Simulation summary

## Na6CoBr8 (#166)
r²SCAN+U+rVV10 shifted to the HSE06 gap results
long-wavelength refractive index: 1.71
optical permittivity ε_opt: 2.93
real refractive index (589 nm): 1.74
Abbe no.: 34
energy at which direct absorption first reaches 1 per micrometre: 4.34 eV
calculated energy difference ΔE (absorption onset minus band gap): 0.34 eV

## FePd6Bi (#123)
r2SCAN results
occupation n_3d per Fe atom: 6.3
iron 3d band centre (filled states only, Fermi level at zero): -4.30 eV
occupation n_4d per Pd atom: 9.3
palladium 4d band centre (filled states only, Fermi level at zero): -2.80 eV
occupation n_6s per Bi atom: 1.7
bismuth 6s band centre (filled states only, Fermi level at zero): -11.30 eV